Simulation summary

Ag2AsSc3Te4 (space group R-3m, #166) by r2SCAN+rVV10, Reuss's bound at 300 K → KR (300 K, r2SCAN+rVV10) 61.1 GPa
CuScTe2 (space group P3m1, #156) by r2SCAN+rVV10, Reuss's bound at 300 K → KR (300 K, r2SCAN+rVV10) 59.6 GPa
cubic K3Bi (space group Fm-3m) by r2SCAN+rVV10, Reuss's bound at 300 K → KR (300 K, r2SCAN+rVV10) 12.1 GPa